When a neutral Ca antisite on the Al site (Ca_Al) (site 3 of 3) in tetragonal Ca-Pt-Pd-Al compound Ca2PtPd3Al4 (space group P-4m2, #115) (periodic cell with 40 atoms) is calculated with HSE12s, the density of states within about 0.4 eV of the Fermi level is 0.372 states/eV per atom.
We ran OFR2 on monoclinic indium telluride (In3Te4) (space group C2/m, #12) and found that its density of states within about 0.4 eV of the Fermi level is 0.214 states/eV per atom.
We ran DFT-r2SCAN on substitutional W on the Zr site (W_Zr) in cubic Zr-Pt-In compound Zr6PtIn (space group Pm-3, #200) (1-in-24 replacement) and found that its density of states within about 0.4 eV of the Fermi level is 0.901 states/eV per atom.
We ran DFT-HSE06 on a neutral missing N atom (v_N) in hexagonal titanium indium bismuth nitride (Ti4InBiN2) (space group P-6m2, #187) (periodic cell with 32 atoms) and found that its density of states within about 0.4 eV of the Fermi level is 0.522 states/eV per atom.
When rhombohedral barium palladium gold boride (Ba2Pd6AuB) (space group R-3m, #166) is calculated with rMS-RPBEl, the density of states within about 0.4 eV of the Fermi level is 0.266 states/eV per atom.
We ran DFT-HSE06 on tetragonal Zr-Pd-Hg compound ZrPd3Hg4 (space group I4/mmm, #139) and found that its density of states within about 0.4 eV of the Fermi level is 0.589 states/eV per atom.
We ran DFT-HSE06 on a neutral Pt antisite on the Rh site (Pt_Rh) in orthorhombic Y-Rh-Pt compound Y2RhPt5 (space group Pbam, #55) (periodic cell with 32 atoms) and found that its density of states within about 0.4 eV of the Fermi level is 0.613 states/eV per atom.
We ran DFT (LDA) on substitutional Li on the Au site (Li_Au) in blue gold (AuIn2) (1-in-8 replacement) and found that its density of states within about 0.4 eV of the Fermi level is 0.314 states/eV per atom.
When substitutional Sn on the Ti site (Sn_Ti) (site 2 of 2) in D024 TiPd3 (1-in-12 replacement) is calculated with r²SCAN-L, the density of states within about 0.4 eV of the Fermi level is 0.456 states/eV per atom.
We ran DFT-r2SCAN on a neutral In vacancy (site 1 of 3) in Ca2AgIn8 (space group P4/mmm) (33-atom cell) and found that its density of states within about 0.4 eV of the Fermi level is 0.395 states/eV per atom.
We ran r²SCAN+rVV10 on MoPt2-type WPt2 and found that its density of states within about 0.4 eV of the Fermi level is 0.487 states/eV per atom.
We ran PBEsol+SOC on substitutional Co on the Nb site (Co_Nb) in cubic NbO (niobium monoxide) (space group Pm-3m, #221) (1-in-12 replacement) and found that its density of states within about 0.4 eV of the Fermi level is 0.424 states/eV per atom, its net spin moment of the cell is 1.549 μB, its largest spin moment on one atom is 1.511 μB and its largest orbital moment on one atom, in size is 0.160 μB.
We ran HSEsol on a neutral Hf antisite on the Nb site (Hf_Nb) in tetragonal Hf-Nb-Ag compound Hf2NbAg (space group P4/mmm, #123) (periodic cell with 32 atoms) and found that its density of states within about 0.4 eV of the Fermi level is 0.837 states/eV per atom.
When monoclinic Ga4Al2PSb5 (space group Cm, #8) is calculated with DFT-r2SCAN, the density of states within about 0.4 eV of the Fermi level is 0.051 states/eV per atom.
We ran SOGGA on substitutional In on the Si site (In_Si) (next to 9 Si, 4 Ti and 1 W) in orthorhombic titanium tungsten silicide (Ti3WSi8) (space group C222, #21) (1-in-16 replacement) and found that its density of states within about 0.4 eV of the Fermi level is 0.333 states/eV per atom.
We ran DFT-r2SCAN on a neutral missing Pd atom (Va_Pd) in cubic V-Co-Pd compound V6CoPd (space group Pm-3, #200) (periodic cell with 32 atoms) and found that its density of states within about 0.4 eV of the Fermi level is 1.157 states/eV per atom.
When As substituting for Se (next to 1 Nb and 2 Zr) in a sheet of Zr2NbSe6 (1 in 18) is calculated with HSEsol (remark: doubtful), the density of states within about 0.4 eV of the Fermi level is 0.274 states/eV per atom.
When rock-salt HfC (space group Fm-3m) is calculated with DFT-r2SCAN, the density of states within about 0.4 eV of the Fermi level is 0.122 states/eV per atom.
When substitutional Ge on the Si site (Ge_Si) in trigonal strontium platinum copper silicide (SrPt2CuSi2) (space group P-3m1, #164) (1-in-8 replacement) is calculated with SOGGA, the density of states within about 0.4 eV of the Fermi level is 0.353 states/eV per atom.
We ran DFT-r2SCAN on trigonal Pd-Au-Ag-Sn compound Pd3Au4AgSn8 (space group P-3m1, #164) and found that its density of states within about 0.4 eV of the Fermi level is 0.350 states/eV per atom.
We ran DFT-PBEsol on substitutional As on the Al site (As_Al) in hexagonal AlB2 (aluminum diboride) (space group P6/mmm, #191) (1-in-18 replacement) and found that its density of states within about 0.4 eV of the Fermi level is 0.116 states/eV per atom.
We ran DFT (LDA) on B substituting for C in Ti6CSb2 (space group P-62m) (1 in 6) and found that its density of states within about 0.4 eV of the Fermi level is 0.906 states/eV per atom.
When trigonal Co-Al compound CoAl11 (space group P-3m1, #164) is calculated with HSE12s, the density of states within about 0.4 eV of the Fermi level is 0.338 states/eV per atom, the spin polarisation near the Fermi level is 2.11 % and the largest spin moment on one atom is 1.875 μB.
When Pt substituting for Rh (site 2 of 3) in La2Rh4GaAs3 (space group C222) (1 in 12) is calculated with DFT-r2SCAN, the density of states within about 0.4 eV of the Fermi level is 0.636 states/eV per atom.